Calculated properties

r2SCAN on HSE06 geometries predicts that interstitial Ti in monoclinic HfO2 (P21/c) (charge +3, spin 1/2, about C1 symmetry, nucleus: O with 1 Ti at 1.95 Å and 3 Hf at 2.13 to 2.23 Å, 1.95 Å from the atom with the most spin) (remark: in a test radical the isotropic part was over 25% off the all-electron value) has a Fermi contact hyperfine coupling a_iso of ¹⁷O of -5.63 MHz and an anisotropic part b of the ¹⁷O hyperfine interaction (A∥ = a_iso + 2b) of -6.85 MHz.
DFT-HSE06 gives the V_{O}–V_{Si} pair in quartz (SiO2) (P3221, no. 154) (charge -1, spin 1/2, about C1 symmetry, nucleus: O with 2 Si at 1.60 to 1.65 Å, 2.7 Å from the atom with the most spin) a Fermi contact hyperfine coupling a_iso of ¹⁷O of -5.69 MHz, an anisotropic part b of the ¹⁷O hyperfine interaction (A∥ = a_iso + 2b) of -1.72 MHz, a quadrupolar coupling constant χ of oxygen-17 of -5.69 MHz, an asymmetry parameter of the electric-field-gradient (EFG) tensor of 0.13, a Voronoi spin population of the atom of 0.009 electrons and a l = 0 projected spin population in the atom's PAW sphere of 0.001 electrons.
PBEsol on HSE06 geometries gives the point defect V_{O} in α-Al2O3 (R-3c, no. 167) (charge +1, spin 1/2, about C2 symmetry, nucleus: O with 4 Al at 1.83 to 2.02 Å, 3.48 Å from the atom with the most spin, mean of 2 alike) a Fermi contact hyperfine coupling a_iso of ¹⁷O of -11.1 MHz, an anisotropic part b of the ¹⁷O hyperfine interaction (A∥ = a_iso + 2b) of -2.29 MHz, a quadrupolar coupling constant χ of oxygen-17 of 2.13 MHz and a Voronoi spin population of the atom of 0.024 electrons.